Simulation summary

[r²SCAN] BiSnNi in No. 166: electronic density of states near the Fermi level (within about 0.2 eV) = 0.340 states/eV per atom
[HSE06] SnInZn in No. 216 (remark: doubtful): electronic density of states near the Fermi level (within about 0.2 eV) = 0.426 states/eV per atom, mean Fermi velocity ⟨vF⟩ = 12.48 10⁵ m/s
[PBEsol] Ni2Si in P-62m: electronic density of states near the Fermi level (within about 0.2 eV) = 0.370 states/eV per atom
[PBEsol] SrPd2Sb2, (100) film, about 14 Å thick, with Cu for the outermost Pd: electronic density of states near the Fermi level (within about 0.2 eV) = 0.433 states/eV per atom